crystal, symmetry, case, method, remark, result, lab value
Cr3Si-type Mo₃Pt, -, -, HSE12s, -, DOS within ~0.4 eV of EF 0.838 states/eV per atom, -
TaWSi₂C₄, "Cm, #8", -, PBEsol, -, DOS within ~0.4 eV of EF 0.311 states/eV per atom, -
MgLaRhSi₂, "I4̄m2, #119", -, HISS, -, DOS within ~0.4 eV of EF 0.308 states/eV per atom, -
Sc₅GeSe₅, "P1̄, #2", "Scᵢ× center, 33-atom simulation cell", HSE06, -, DOS within ~0.4 eV of EF 0.285 states/eV per atom, -
UAsTe, "P4/nmm, #129", -, PBEsol, -, DOS within ~0.4 eV of EF 2.194 states/eV per atom; spin polarisation in the vicinity of the Fermi level 83.30 %; maximum site-projected spin moment 2.046 Bohr magnetons, "UAsTe (UGeTe type, I4/mmm): ordered moment = 1.6 μB (for U)"
Mg₃Cu₂Zn₂P₄, "P3̄m1, #164", -, r²SCAN, -, DOS within ~0.4 eV of EF 0.049 states/eV per atom, -
Sc₄IrBi₂, "C2/c, #15", "Cu_Ir center, 1 out of 4", BEEF-vdW, -, DOS within ~0.4 eV of EF 0.727 states/eV per atom, -
GaAl₂C, "P6₃/mmc, #194", -, HISS, doubtful, DOS within ~0.4 eV of EF 0.133 states/eV per atom, -
LaPt4Ni, P-31m, -, PBEsol, -, DOS within ~0.4 eV of EF 0.753 states/eV per atom, -
SrCd6Ag4, P-6m2, -, vdW-DF-C09, -, DOS within ~0.4 eV of EF 0.395 states/eV per atom, -
CaCu2Al3, P6/mmm, -, LDA, doubtful, DOS within ~0.4 eV of EF 0.307 states/eV per atom, -
Cu6BiPS8, F-43m, -, SOGGA11, -, DOS within ~0.4 eV of EF 0.473 states/eV per atom; formation energy referenced to the P4̄3m phases of Cu₃BiS₄ and Cu₃PS₄ 41.16 meV per atom, -
hexagonal MgB₂, -, "Zr_Mg center, 1 out of 24", r²SCAN, -, DOS within ~0.4 eV of EF 0.202 states/eV per atom, -
Hf₅Si₄, "P6₃/mcm, #193", "As_Si center (8-fold site), 4.17% As-doped", HSE06, -, DOS within ~0.4 eV of EF 0.330 states/eV per atom, -
Hf₄AlC₃, "P6₃/mmc, #194", "N_C center (site 1 of 2), 16.7% N-doped", rev-vdW-DF2, -, DOS within ~0.4 eV of EF 0.284 states/eV per atom, -
BaGaP₂O₈, "P3̄, #147", "Sb_P center, 1 out of 6", OFR2, -, DOS within ~0.4 eV of EF 0.695 states/eV per atom, -